Formula & Case & Method & Remark & IR intensity per cell summed over both in-plane directions [km/mol] \\
\hline
aminated monoclinic-phase HfO$_2$(001) surface with 3.8 nm⁻² bridging NH$_2$ plus 3.8 nm⁻² bridging OH & band of the twist of NH2 bonded to two Hf (one mode per cell) at the reacting site after the step N-H* + MoO2Cl2 → N-MoO2Cl* + HCl, 1.1 nm² cell & DFT (PBEsol) & not checked against measurements; the product may have lower forms; rough, from few k-points & 93 \\
α-cristobalite SiO$_2$(101) slab bearing 4.9 single silanols (≡Si-OH) per square nanometer of surface & band of the O-H stretch of hydrogen-bonded OH bonded to Si (the lower in wavenumber of 2 such; one mode per cell) at the reacting site after the step O-SiMe3* + SiH(NMe2)3 → O-SiH(NMe2)2* + SiMe3(NMe2) (earlier: SiMe3(NMe2) binds at O-H and loses NMe2 as HNMe2), 1.6 nm² cell & DFT (PBEsol) & not checked against measurements; the product may have lower forms; rough, from few k-points & 1900 \\